{"compound": "Sc5BiTe4", "space_group": "Immm", "system": "neutral N interstitial, 30-atom cell", "method": "HISS", "average DOS within approximately ±0.4 eV of the Fermi level [states/eV per atom]": 0.456}
{"compound": "ZnPd3Y2Si4", "space_group": "P-4m2", "method": "N12-SX", "average DOS within approximately ±0.4 eV of the Fermi level [states/eV per atom]": 0.260}
{"compound": "Al2ScSi", "space_group": "I-4m2", "system": "Pb_Si, 11.1% Pb", "method": "GGA-PBEsol", "average DOS within approximately ±0.4 eV of the Fermi level [states/eV per atom]": 0.363}
{"compound": "OsMn5", "space_group": "P1", "method": "vdW-DF-cx", "average DOS within approximately ±0.4 eV of the Fermi level [states/eV per atom]": 1.284}
{"compound": "Cu2ScCaGe2", "space_group": "P-3m1", "system": "Ga_Ge, 25% Ga", "method": "DFT-LDA", "average DOS within approximately ±0.4 eV of the Fermi level [states/eV per atom]": 0.375}
{"compound": "Pt2BaAs2", "space_group": "I4/mmm", "method": "TASK", "average DOS within approximately ±0.4 eV of the Fermi level [states/eV per atom]": 0.366}
{"compound": "In7Ni3", "space_group": "Im-3m", "system": "In_i⁰, 40-atom cell", "method": "BEEF-vdW", "average DOS within approximately ±0.4 eV of the Fermi level [states/eV per atom]": 0.277}
{"compound": "CaBSi", "space_group": "P-6m2", "method": "GGA-PBEsol", "average DOS within approximately ±0.4 eV of the Fermi level [states/eV per atom]": 0.313}
{"compound": "CaPt4Ga6", "space_group": "P-6m2", "system": "Ag substituting for Pt (10-fold site), 1 in 12", "method": "GAM", "average DOS within approximately ±0.4 eV of the Fermi level [states/eV per atom]": 0.354}
{"compound": "Ga4Pt3IrLa2", "space_group": "C222", "system": "Zn_Ga (site 2 of 3), 1 in 12", "method": "rev-vdW-DF2", "average DOS within approximately ±0.4 eV of the Fermi level [states/eV per atom]": 0.566}
{"compound": "Ni4LaB", "space_group": "P-31m", "method": "r2SCAN meta-GGA", "average DOS within approximately ±0.4 eV of the Fermi level [states/eV per atom]": 0.548}
{"compound": "CuNiCoSi", "space_group": "F-43m", "system": "Ni_Cu⁰, 32-atom cell", "method": "r2SCAN+rVV10", "average DOS within approximately ±0.4 eV of the Fermi level [states/eV per atom]": 0.531, "near-E_F spin polarization [%]": -23.99, "highest spin moment of any atom [Bohr magnetons]": 1.237}
{"compound": "AlCo2Si2", "space_group": "P-3m1", "system": "Ru_Co, 1 in 12", "method": "MS-B86bl", "average DOS within approximately ±0.4 eV of the Fermi level [states/eV per atom]": 0.357}
{"compound": "Nb3Rh", "space_group": "Fm-3m", "method": "r2SCAN meta-GGA", "average DOS within approximately ±0.4 eV of the Fermi level [states/eV per atom]": 0.688}
{"compound": "MnBa2Si3", "space_group": "Fmmm", "method": "GGA-PBEsol", "average DOS within approximately ±0.4 eV of the Fermi level [states/eV per atom]": 0.615, "near-E_F spin polarization [%]": -27.77, "highest spin moment of any atom [Bohr magnetons]": 3.447}
{"compound": "Mo3TiSe5Te3", "space_group": "P1", "method": "r2SCAN+rVV10", "average DOS within approximately ±0.4 eV of the Fermi level [states/eV per atom]": 0.361}